Calculated properties

ωB97X-D3(BJ) gives an intermediate in the gas-phase ligand-exchange reaction Co(CH₂CHCH₂)(CO)₃ + Al(CH₃)₃ → Co(CH₃)(CO)₃ + Al(CH₂CHCH₂)(CH₃)₂ (singlet spin state, old bonds retained alongside the new) a distance between the Co and C atoms whose bond is broken in the reaction of 2.02 angstrom, a MBO(Co–C) for the bond broken during the reaction of 0.94, a distance between the Al and C atoms whose bond is broken in the reaction of 2.00 angstrom, a MBO(Al–C) for the bond broken during the reaction of 0.89, a Co-C bond distance (bond that forms during the reaction) of 2.39 angstrom and a Mayer bond index of the Co-C bond that the reaction creates of 0.24.